crystal, symmetry, system, theory, remark, ionization energy [eV]
orthorhombic Zn2MgSrF8 (010), "Cmmm, orthorhombic", 7.0 Å film, vdW-DF, -, 8.14
rhombohedral CsHSe (11-20), "R3m, rhombohedral", 16.8 Å film, DFT-PBEsol, -, 4.41
tetragonal CrBa2O3F (100), "P4/nmm, tetragonal", 9.8 Å film, hybrid DFT (HSE06), -, 3.38
tetragonal NbRbFr2Te4 (100), "I-42m, tetragonal", 9.2 Å film, HSEsol, "doubtful: the cells may differ in a second way, such as a distortion that only some of them made, so their differences needn't come from the stated change", 5.23
In3Se2S2, C2/m, "(110) surface, 14.8 Å film", r2SCAN+rVV10, -, 5.50
Al4N2PAs, P3m1, "(11-20) surface, 7.0 Å film", HLE17, -, 6.26
trigonal Ga2In2P3As (11-20), "P3m1, trigonal", 6.0 Å film, DFT-PBEsol, -, 5.43
Rb4SSe, P4/mmm, "(101) surface, 18.0 Å film", HISS, -, 3.68
Mg2CdS2Se, Cmc21, "(100) surface, 6.2 Å film", r2SCAN+D4, -, 6.32
monoclinic Pb2STe (001), "C2/m, monoclinic", 14.3 Å film, r2SCAN+rVV10, -, 4.24
monoclinic NiC4N2H8O4, "C2/m, monoclinic", "nanosheet, 2 layers", hybrid DFT (HSE06), -, 6.47
monoclinic potassium dichloroiodate (001), "C2/c, monoclinic", 4.3 Å film, DFT (r2SCAN), -, 6.65